Calculated properties

amorphous Ga2O3, O atom (neighbours Ga at 1.83 Å (which has 4 O), Ga at 1.88 Å (4 O), Ga at 2.02 Å (4 O); H at 2.23 Å; 2.1 Å from the defect) at an O vacancy holding one H (charge +1; as H on metal; the missing O was bonded to 3 Ga; nearest metals Ga at 1.7 Å, Ga at 1.9 Å, Ga at 2.3 Å, Ga at 3.0 Å and Ga at 3.7 Å)
functional: HSE06 ΔSCF on r²SCAN geometries
remark: not checked against measurements; a learned potential made the glass; without the cell's charged background, about 0.2 eV higher per unit of positive charge
ΔEB(O 1s) with respect to the pristine-film O average: 0.19 eV

amorphous In-Ga-Zn oxide (In:Ga:Zn = 5:1:3), O atom (neighbours Ga at 1.87 Å (which has 4 O), Zn at 1.96 Å (4 O), Zn at 2.04 Å (5 O), Zn at 2.08 Å (4 O)), defect-free, quenched sample 5
functional: r²SCAN ΔSCF
remark: not checked against measurements; a learned potential made the glass
ΔEB(O 1s) with respect to the pristine-film O average: 0.72 eV

SiO2 on the polar faces of 4H-SiC (model 3), O atom (bonded to 2 Si at 1.64 to 1.66 Å with an angle of 135°; 2.6 Å from the defect's centre; 1.7 Å into the amorphous SiO2 from the interface at the C face (000-1) of 4H-SiC) at an O vacancy (charge 0; 1.7 Å into the amorphous SiO2 from the interface at the C face (000-1) of 4H-SiC) in a stack
functional: PBEsol ΔSCF on HSE06 geometries
remark: atoms' shifts narrowly missed their lab check; one small model of the interface
O 1s binding energy shift relative to the average inside the defect-free amorphous SiO2: -0.77 eV
initial-state component of the O 1s binding-energy shift, referenced to the average peak position inside the pristine a-SiO2: 0.05 eV
final-state term in ΔEB(O 1s), taking the interior mean of the defect-free amorphous SiO2 as zero: -0.82 eV

HfO2(-111) (monoclinic, hydroxylated, 2.3 terminal OH nm⁻² + 2.3 bridging OH nm⁻²), O atom (in MoO2; bonded to Mo) of the adsorbed product of the step O-H* + O-MoO2Cl* → (O)2MoO2* + HCl (earlier: MoO2Cl2 binds at O-H and loses Cl as HCl), surface concentration Γ = 0.76 nm⁻²
functional: PBEsol ΔSCF on r²SCAN+rVV10 geometries
remark: not checked against measurements; the product may have lower forms
O 1s binding energy shift relative to O bonded to Mo in gas-phase MoO2Cl2: -3.08 eV